rev-vdW-DF2//r²SCAN+rVV10 predicts that tricarbonyl(trimethylenemethane)ruthenium adsorbed on a full inhibitor layer of 1,2-ethanedithiol (bound by ethanedithiol → C2H5S2* + ½ H2; 3.2 per nm²) on bare (0001) face of ruthenium (1.57 nm² of surface per supercell) (remark: not checked against measurements) has a non-dissociative adsorption energy (negative if bound) of -0.35 eV.